HSE06 gives a CaNbBi2O8(100) slab [Cmmm] (10.4 Å slab) (remark: doubtful: it includes the strain energy of another functional's geometry) a surface energy of 0.5 J/m².
PET-OMat-S (machine-learned potential) predicts that a Ti3Ru2Pt(110) slab [P4/mmm] (4.4 Å slab) has a surface energy of 1.8 J/m².
PET-OMAD-S (machine-learned potential) gives a HfZr2(001) slab [Cmcm] (12.7 Å slab) a surface energy of 1.7 J/m².
r2SCAN predicts that a Ba3AlN3(0001) slab [P63/m] (11.1 Å slab) has a surface energy of 0.5 J/m².
HSE06 predicts that a TiTaB3(001) slab [Cmcm] (6.1 Å slab) (remark: doubtful: it includes the strain energy of another functional's geometry) has a surface energy of 4.1 J/m².
SevenNet-0 (machine-learned potential) predicts that the (11-20) surface of InGaNAs [P3m1] (5.6 Å film) has a surface energy of 0.4 J/m².
HSE06 predicts that the (11-20) surface of In5N4P [R3m] (7.2 Å film) (remark: doubtful: it includes the strain energy of another functional's geometry) has a surface energy of 0.9 J/m².
PET-MAD-S 1.6 (machine-learned potential) predicts that the (11-20) surface of Zr3C [R-3m] (4.9 Å film) has a surface energy of 2.2 J/m².
HSE06 predicts that a Fe2TlSe2(100) slab [I4/mmm] (3.6 Å slab) (remark: doubtful: it includes the strain energy of another functional's geometry) has a surface energy of 0.4 J/m².
PET-OMat-S (machine-learned potential) predicts that the (110) surface of MgSc4Al5 [P4/mmm] (6.7 Å film) has a surface energy of 1.1 J/m².
HSE06 predicts that the (001) surface of TiW2 [I4/mmm] (4.7 Å film) (remark: doubtful: it includes the strain energy of another functional's geometry) has a surface energy of 4.4 J/m².
r2SCAN+SOC gives the (110) surface of AuCu [Pm-3m] (6.5 Å film) a surface energy of 1.2 J/m².